DFT results

LaIr₂Ge₂ (P4/nmm, No. 129), (112) surface plane by DFT-r2SCAN → surface energy 1.33 J/m2